HSE06 on r2SCAN geometries predicts that an O atom (bonded to 2 In and 2 Zn; 3.88 Å from the defect) at an O vacancy holding one H (charge -1; as H on metal; the missing O was bonded to 2 In and 2 Zn; nearest metals Zn at 1.9 Å, In at 2.1 Å, In at 2.3 Å, Zn at 2.7 Å and Zn at 3.2 Å) in amorphous oxide of In and Zn in the atomic ratio 1:2 (remark: such values missed their lab check; a learned potential made the glass; it may ionize in a larger cell; metals trap two of the electrons, and in HSE06 such forms are almost never as stable as charge +1) has a ¹⁷O quadrupole coupling C_Q (eQV_zz/h) of 1.55 MHz.

r2SCAN on HSE06 geometries predicts that Ba on Hf's site next to Nb on Hf's site in monoclinic HfO2 [P21/c] (charge -2, spin 1/2, about C1 symmetry, nucleus: Nb with 7 O at 1.92 to 2.38 Å, part of the defect and with the most spin) (remark: not checked against measurements) has a C_Q(⁹³Nb) of -96.1 MHz.

PBEsol ΔSCF on r2SCAN+rVV10 geometries gives a C atom (in C4H10Al; bonded to 2 H, C and Al) of reacted AlEt3 (split into C4H10Al (on Al and N) and C2H5 (on Al)) on bare AlN (10-10) substrate (coverage 1.08 × 10¹⁴ cm⁻²) (remark: its lab check passed, but had no case like this; other products may be lower) a C 1s core-level binding energy (CLBE, from the surface's pre-adsorption vacuum level, aligned to one measured peak) of 289.14 eV.

HSE06 gives the P-Bi pair (P(Ge)–Bi(Ge)) in diamond-cubic germanium [#227] (lowest-energy structure taken separately for each charge) (remark: the pair may not be bound) a Fermi level above E_V at which the stable charge state changes between +2 and 0, for a hydrostatic volume change of -1.5% of 0.237 eV, a Fermi level above E_V at which the stable charge state changes between +2 and 0, for a hydrostatic volume change of +1.5% of 0.262 eV, a thermodynamic transition level +2/0 above the valence band edge for -2% biaxial strain on (001), in the most stable defect orientation of 0.119 eV, a thermodynamic transition level +2/0 above the valence band edge for +2% biaxial strain on (001), in the most stable defect orientation of 0.087 eV, a thermodynamic transition level (+2/0) relative to the valence band maximum, uniaxial stress along [110] giving -1% strain, energetically preferred orientation of 0.164 eV and a thermodynamic transition level (+2/0) relative to the valence band maximum, uniaxial stress along [110] giving +1% strain, energetically preferred orientation of 0.199 eV.

HISS gives vacant O site near the junction of Al2O3 with the (001) surface of Si (0.5 Å into the amorphous Al2O3 from interface 2, the lower (001) face of Si against Al2O3, at a site bonded to 1 Al + 1 Si, Fermi level at the VBM of Si, against O2 molecules) (remark: one site in one model; includes a wider rearrangement of the stack; not checked against measurements) a formation energy of the defect with charge q = +1 of 5.94 eV.

r2SCAN+rVV10 predicts that a free-standing (100) film of 8 cation layers cut from rock salt (Fm-3m) ZnO (2×2 cell, with 4 H2O taken up on each face per 36 Å² cell) (remark: not checked against measurements) has a total energy referenced to the bulk P63mc wurtzite crystal and isolated H2O molecules (T = 0 K) of 69.6 meV per cation and a ΔE of the parent bulk phase versus wurtzite (P63mc) of 148.0 meV per cation.

PBE0-D3(BJ) on r2SCAN+rVV10 geometries predicts that the reaction Si-O + H2 → Si-H + H-O of one molecule with one Si-O bond in amorphous Hf2Si2O5N2 network (at one 1.63 Å bond picked for a low product, with the attacked Si bonded to 1 O and 3 N, and the leaving O to 1 Si and 2 Hf at angles of 123° and 126° to the bond) (remark: a learned potential made the glass; the highest of 2 saddles; a higher saddle may lie on the way) has a calculated Γ-point band gap of the cell at the transition state of 4.97 eV.

r2SCAN+rVV10 predicts that the band of the O-C stretch of CH3 bonded to O (the lower in wavenumber of 2 such; one mode per cell) at the reacting site after the step Si-H* + Hf(OMe)4 → Si-Hf(OMe)3* + MeOH on Si(100)-(2×1)-H phase with all dimers doubly occupied as H–Si–Si–H (1.2 nm² surface cell) (remark: the product may have lower forms) has a band position (harmonic approximation) of 1164 cm^-1 and a harmonic vibrational frequency upon H-to-D isotopic substitution of 1164 cm^-1.

HSE06//r2SCAN+rVV10 predicts that the reaction HF(g) → HF(surface, split or whole) on hydroxylated β-Ga2O3(010), with 5.8 terminal OH and 5.8 bridging OH per nm², after adsorbing 5.8 HF per nm² (1.37 nm² cell) (remark: not checked against measurements; the starting surface has a lower form) has a mean reaction energy between zero coverage and this coverage of -1.02 eV and an average reaction energy from 4.4 per nm² to this coverage of -0.90 eV.

PBEsol on rescaled r2SCAN geometries gives B bound to the Ti vacancy in Ti2N (dititanium nitride) [#136] (relative to the defect-free crystal, B adjacent to 1 N, B2H6 as B source and H2 as by-product, pure Ti as reservoir for the removed Ti) (remark: not checked against measurements) an E_sol (no ZPE) of 4.26 eV and an energy of dissolution (r2SCAN ZPVE included) of 3.92 eV.

optB88-vdW//rev-vdW-DF2 predicts that the reaction SiCl2OC(CH3)(CHC(CH3)(O))* → acac* + SiCl2* on Sc/Si-terminated ScSi(010) (axes c < a < b) (acac: acetylacetonate) (remark: the same calculation in rev-vdW-DF2 missed its lab check; the barrier may be too low, as DFT didn't follow the whole path) has an E_a from the adsorbed reactant of 0.84 eV.

HSE06 predicts that the N-As pair (N(i)–As(Si)) in 4H-silicon carbide [#186] (lowest-energy structure taken separately for each charge) (remark: not checked against measurements) has a ΔE_f (q = +1, E_F = E_VBM) at a hydrostatic volume change ΔV/V_0 = -1.5% of 290 meV, a ΔE_f (q = +1, E_F = E_VBM) at a hydrostatic volume change ΔV/V_0 = +1.5% of -279 meV, a ΔE_form (-2% biaxial strain, (001) plane, q = +1, E_F at VBM) of 827 meV, a ΔE_form (+2% biaxial strain, (001) plane, q = +1, E_F at VBM) of -647 meV, a ΔE_form (-1% strain, uniaxial stress ∥ [100], q = +1, E_F at VBM, most stable orientation) of 101 meV and a ΔE_form (+1% strain, uniaxial stress ∥ [100], q = +1, E_F at VBM, most stable orientation) of -171 meV.